Computed values

formula	case	functional	remark	initial-state chemical shift of the O 1s binding energy from its mean in the defect-free film [eV]	initial-state contribution to the O 1s binding energy shift, referenced to the same atom with no defect present [eV]
amorphous InGaZnO4 of low density (5.24 g/cm³)	O atom (of a hydroxyl; neighbours In at 2.12 Å (which has 5 O), In at 2.19 Å (6 O); H at 0.969 Å; 0.97 Å from the defect) at an O vacancy holding two H (charge +2; as one H on metal and a hydroxyl; the missing O was bonded to 2 In and 1 Ga; nearest metals Ga at 1.8 Å, In at 2.3 Å, In at 2.4 Å, Ga at 3.2 Å and In at 3.4 Å)	DFT (r2SCAN)	not checked against measurements; a learned potential made the glass; without the cell's charged background, about 0.2 eV higher per unit of positive charge; with the core hole its sign may differ	1.02	1.44